Formula, Symmetry, Case, Method, Result
triclinic C12H12Cl2CoN2, P-1, -, HSE06, theoretical Eg^dir 4.12 eV
monoclinic KBS4O14, Cc, -, r²SCAN, electron effective mass m* 0.79 mₑ
CaMg2Ru, Cmcm, -, r²SCAN, mean atoms-in-molecules (AIM) basin volume for Ca 15.7 Å3; mean atoms-in-molecules (AIM) basin volume for Mg 11.4 Å3; mean atoms-in-molecules (AIM) basin volume for Ru 50.0 Å3
hexagonal CaZn2Ga3, P6/mmm, -, r²SCAN, Zn 3d orbital occupancy per atom 9.9; Zn 3d-band center vs. EF (occupied states) -8.13 eV; Ga 4s orbital occupancy per atom 1.3; Ga 4s-band center vs. EF (occupied states) -6.50 eV; Ga 4p orbital occupancy per atom 2.8; Ga 4p-band center vs. EF (occupied states) -3.74 eV
K2InTiBr6, P-1, -, r2SCAN+U+rVV10, dNN(Ti–Br) 2.56 Å; dNN(In–Br) 3.13 Å; dNN(K–Br) 3.27 Å
monoclinic C10H14CrN2NaO8, C2/c, -, r2SCAN+rVV10, "in-plane effective electron mass m*e,∥ 43 mₑ; me* (DOS) 10 mₑ; NC (300 K) 8.4e+20 per cm³; separation between the lowest conduction band and the next one of the same spin 0.00 eV; energy of the opposite-spin conduction band minimum above the CBM 0.07 eV; mdh* 15 mₑ"
tetragonal CaLaY, P4/nmm, -, r²SCAN, formation energy 0.04 eV atom⁻¹
Li3Ba2HgSb4, P-4m2, -, r2SCAN+rVV10, Re εr at 633 nm wavelength 7.8; imaginary relative permittivity (2nk) at 633 nm 7.6
tetragonal Cu15Au4Ge, P4/mmm, -, r²SCAN, ρλ along the worst axis 11.0 ×10⁻¹⁶ Ω m²
monoclinic RbLaSiTe4, P2_1/m, -, r2SCAN+rVV10, dNN(Si–Te) 2.49 Å; dNN(La–Te) 3.25 Å; dNN(Rb–Te) 3.64 Å
tetragonal CeCoGeH, P4/nmm, -, r²SCAN, cobalt electric field gradient (Vzz) -3.64 ×10²¹ V/m²; Co quadrupolar asymmetry parameter ηQ 0.02; size of the Co NMR quadrupolar coupling CQ 37.0 MHz; highest Co NQR frequency 7.92 MHz; germanium electric field gradient (Vzz) 4.34 ×10²¹ V/m²; Ge quadrupolar asymmetry parameter ηQ 0.11
triclinic Rb4OsN3, P-1, -, r2SCAN+rVV10, formation energy -0.17 eV atom⁻¹
monoclinic NiPtGa6, C2/m, -, r²SCAN, elastic stiffness constant C46 -3.7 GPa
NiCo5O12, P-1, -, r2SCAN+U+rVV10, volume 9.8 Å³/atom
tetragonal FeRuP, P4/nmm, 99Ru Mössbauer resonance, r²SCAN, Ru isomer shift δ (vs. Ru metal) -0.67 mm/s; Mössbauer quadrupole coupling of ruthenium -0.12 mm/s; ruthenium electric field gradient (Vzz) -1.57 ×10²¹ V/m²; Ru quadrupolar asymmetry parameter ηQ 0.00
monoclinic Y2CuGe2, C2/m, -, r²SCAN, ρλ along the worst axis 42.4 ×10⁻¹⁶ Ω m²; degree of transport spin polarisation 18 %